F2 K4 Se2 Sr1 [P4/mmm], Sb incorporated on the Se sublattice (4-fold site), 12.5% Sb | revPBE+D3(BJ) | net spin magnetic moment per cell: 1 μB | maximum site-projected spin moment: 0.497 μB
hafnium zirconate [P4̄m2], N incorporated on the O sublattice (next to 2 Zr), 1 in 16 | LAK | net spin magnetic moment per cell: 1 μB | maximum site-projected spin moment: 0.512 μB
Hf1 O8 Ti2 V1 [Pm], neutral missing O atom (site 4 of 8), 24-atom cell | r2SCAN | net spin magnetic moment per cell: 4 μB | maximum site-projected spin moment: 1.315 μB
Mo4 S1 Se7, neutral missing Mo atom (next to 6 Se) in a sheet, 36-atom cell | PBE (remark: doubtful) | net spin magnetic moment per cell: 2.025 μB
Fe1 Ga1 Lu1 O4 [R3m], neutral interstitial H, 28-atom cell | PBEsol | net spin magnetic moment per cell: 15.18 μB | maximum site-projected spin moment: 3.670 μB
Cd1 S3 Zn2 [P3m1], Sb incorporated on the Cd sublattice, 1 in 4 | r2SCAN | net spin magnetic moment per cell: 0.998 μB | maximum site-projected spin moment: 0.252 μB
Cd1 Mg2 O4 Zn1 [C2/m], N incorporated on the O sublattice (next to 1 Cd, 3 Mg and 2 Zn), 12.5% N | PBEsol (remark: doubtful) | net spin magnetic moment per cell: 1 μB | maximum site-projected spin moment: 0.379 μB
BST 50/50 [Pm], Fe incorporated on the Ti sublattice, 1 in 8 | r2SCAN | net spin magnetic moment per cell: 4 μB | maximum site-projected spin moment: 3.101 μB
epsilon-InSe [P-6m2], Sn substituting for In (site 2 of 2), under +1.5% of biaxial strain in the (0001) plane, 1 in 16 | PBEsol+D3(BJ) (remark: doubtful: the moment doesn't fit the electron count, so bands are partly filled on this k-mesh) | net spin magnetic moment per cell: 0.556 μB | maximum site-projected spin moment: 0.086 μB
O10 Ta3 V1 [Amm2], neutral missing Ta atom (site 3 of 3), 28-atom cell | r2SCANh (remark: doubtful: differences from other cells or methods may come from unequal k-meshes, smearings or other settings) | net spin magnetic moment per cell: 5 μB | maximum site-projected spin moment: 0.999 μB
F6 In1 Li1 Tl2 [Fm3̄m], Sn incorporated on the In sublattice, 1 in 4 | PBE | net spin magnetic moment per cell: 1 μB
Al1 Ga1 Mg1 O4 [Imma], Sb incorporated on the Mg sublattice, 1 in 4 | PBE | net spin magnetic moment per cell: 0.963 μB | maximum site-projected spin moment: 0.262 μB